Computed values

alpha-MnO2 was studied in derived from the RPA on the spins' coupling (on r2SCAN+U's orbitals), where its unsigned energy separation between parallel spin alignment and the most energetically favourable other spin arrangement (RPA) equals 46 meV per magnetic atom.
Within the RPA on the spins' coupling, KO2 (C2/c) (remark: too small to rank the orders) is found to have an unsigned energy separation between parallel spin alignment and the most energetically favourable other spin arrangement (RPA) of 0.6 meV per magnetic atom.
NiAsO3 (P-31m) was studied in derived from the RPA on the spins' coupling (on r2SCAN+U's orbitals), where its unsigned energy separation between parallel spin alignment and the most energetically favourable other spin arrangement (RPA) equals 8 meV per magnetic atom.
triclinic Li3Cr2(PO4)2F2 (P-1) was studied in derived from the RPA on the spins' coupling (on r2SCAN+U's orbitals) (remark: too small to rank the orders), where its unsigned energy separation between parallel spin alignment and the most energetically favourable other spin arrangement (RPA) equals 0.6 meV per magnetic atom.
spinel MnFe2O4 was studied in derived from the RPA on the spins' coupling (on r2SCAN+U's orbitals), where its unsigned energy separation between parallel spin alignment and the most energetically favourable other spin arrangement (RPA) equals 161 meV per magnetic atom.
ferropseudobrookite (FeTi2O5) was studied in derived from the RPA on the spins' coupling (on r2SCAN+U's orbitals), where its unsigned energy separation between parallel spin alignment and the most energetically favourable other spin arrangement (RPA) equals 14 meV per magnetic atom.
monoclinic Mn5O8 (C2/m) was studied in derived from the RPA on the spins' coupling (on r2SCAN+U's orbitals), where its unsigned energy separation between parallel spin alignment and the most energetically favourable other spin arrangement (RPA) equals 30 meV per magnetic atom.
Within derived from the RPA on the spins' coupling (on r2SCAN+U's orbitals), triclinic BiMnO(AsO4) (P-1) (remark: too small to rank the orders) is found to have an unsigned energy separation between parallel spin alignment and the most energetically favourable other spin arrangement (RPA) of 2 meV per magnetic atom.
Rb2Mn(HPO4)(H2PO4)F2 (P21) was studied in derived from the RPA on the spins' coupling (on r2SCAN+U's orbitals) (remark: too small to rank the orders), where its unsigned energy separation between parallel spin alignment and the most energetically favourable other spin arrangement (RPA) equals 0.0 meV per magnetic atom.
orthorhombic BiMn2O2(AsO4) (Pnma) was studied in derived from the RPA on the spins' coupling (on r2SCAN+U's orbitals), where its unsigned energy separation between parallel spin alignment and the most energetically favourable other spin arrangement (RPA) equals 11 meV per magnetic atom.
rhombohedral BiFeO3 was studied in derived from the RPA on the spins' coupling (on r2SCAN+U's orbitals), where its unsigned energy separation between parallel spin alignment and the most energetically favourable other spin arrangement (RPA) equals 190 meV per magnetic atom.